Computed values

compound & space group & case & functional & remark & vacuum work function [eV] \\
\hline
Ni5Ir4(110) slab & #139 & 5.5 Å film & vdW-DF2 & - & 5.06 \\
Zn2Ca3Sr(110) slab & #99 & 7.9 Å film & BLYP & - & 1.30 \\
Ag5Zr(110) slab & #123 & 8.3 Å film & r2SCAN+SOC & - & 3.95 \\
Zn7AuPt2(11-20) slab & #156 & 6.4 Å film & vdW-DF3-opt1 & - & 4.72 \\
NiPdCo2(100) slab & #119 & 7.3 Å film & DFT-PBEsol & - & 4.90 \\
CaCuSn & P4/nmm & (100) surface, 8.9 Å film & DFT-r2SCAN & - & 3.73 \\
NiHf2C(001) slab & #63 & 5.1 Å film & DFT-HSE06 & - & 3.80 \\
CaBaSb(100) slab & #129 & 4.9 Å film & DFT-HSE06 & - & 2.46 \\
MgRuO4 & P2/c & (001) surface, 5.0 Å film & BEEF-vdW & - & 5.95 \\
TaTi8(110) slab & #139 & 12.2 Å film & MS-PBEl & - & 3.92 \\
GaRh2CaGe(100) slab & #107 & 10.4 Å film & DFT-r2SCAN & - & 4.08 \\
Al2ZnPt3Zr3(010) slab & #38 & 18.3 Å film & r2SCAN+SOC & - & 3.97 \\
In5YLa4(101) slab & #123 & 11.2 Å film & DFT-PBEsol & - & 3.31 \\
Pt7Ag6 & R-3m & (10-11) surface, 13.5 Å film & DFT-HSE06 & - & 4.70 \\
TaHf2S5Te & #8 & freestanding sheet, 1 layer & HSEsol & doubtful & 4.89 \\
Mg2Ca6O(111) slab & #225 & 17.5 Å film & DFT-HSE06 & - & 3.41 \\